{"compound": "SrSnZr2O6", "space_group": "No. 25", "method": "PW91", "remark": "doubtful: it includes the strain energy of another functional's geometry", "ΔEf [eV atom⁻¹]": -2.95}
{"compound": "8H-SiC", "space_group": "No. 186", "method": "PET-MAD-S 1.6 (machine-learned potential)", "ΔEf [eV atom⁻¹]": -0.34, "observed": "SiC (3C, F-43m): formation enthalpy = -62.7 kJ/mol, or -0.325 eV/atom (298 K)"}
{"compound": "VWSi4", "space_group": "No. 12", "method": "SCAN", "remark": "doubtful: it includes the strain energy of another functional's geometry", "ΔEf [eV atom⁻¹]": -0.33}
{"compound": "Li2HOCl", "space_group": "No. 62", "method": "DFT-PBE", "ΔEf [eV atom⁻¹]": -1.71}
{"compound": "Sn2CGe", "space_group": "No. 156", "method": "DFT-PBE", "ΔEf [eV atom⁻¹]": 0.66}
{"compound": "Sc8YInN10", "space_group": "No. 2", "method": "DFT-PBE", "ΔEf [eV atom⁻¹]": -1.64}
{"compound": "MgSnO2", "space_group": "No. 156", "method": "DFT-PBEsol", "ΔEf [eV atom⁻¹]": -1.81}
{"compound": "WMoS3Se", "system": "2D slab", "method": "MACE-MPA-0 (machine-learned potential)", "ΔEf [eV atom⁻¹]": -0.79}